beta-Si3N4, As incorporated on the N sublattice (As_{N}), charge -1, spin 1/2, on the N site with 3 Si at a mean 1.74 Å, about C1 symmetry, nucleus: Si with 4 N at 1.73 to 1.76 Å, 3.17 Å from the atom with the most spin
functional: r2SCAN on HSE06 geometries
remark: this charge is never the stable one; the isotropic part lacks core polarization
²⁹Si isotropic hyperfine coupling constant: -88.1 MHz
anisotropic ²⁹Si hyperfine constant b (A∥ = a + 2b): -3.69 MHz